Calculated properties

## RbAcHf$_{2}$O$_{6}$ (rubidium actinium hafnium oxide) (space group Pmn2$_{1}$, orthorhombic)
r2SCAN results
ρ: 8.93 g/cc
cohesive energy per atom: 6.91 eV per atom

## KBi$_{2}$InO$_{6}$ (potassium bismuth indium oxide) (space group R3, rhombohedral)
r2SCAN results
ρ: 7.58 g/cc
ΔE vs. competing phases: 32 meV per atom
cohesive energy per atom: 3.88 eV per atom